Simulation summary

compound, symmetry, system, method, remark, trapping energy [eV]
La2GaN3, C2/c, self-trapped electron, r²SCAN, no self-trapped carrier was found, 0.00
chalcopyrite AlCuSe2, #122, self-trapped hole (STH), r²SCAN, no self-trapped carrier was found, 0.00
tetragonal In2CdGeAs4, #121, self-trapped hole (STH), r2SCAN+rVV10, no self-trapped carrier was found, 0.00
tetragonal CdRb2CsH5, #140, self-localized electron, r²SCAN, no self-trapped carrier was found, 0.00